Pt3Li3O8 (space group R-3m) by DFT (r2SCAN) → spin-orbit-corrected cohesive energy E_coh 4.26 eV/atom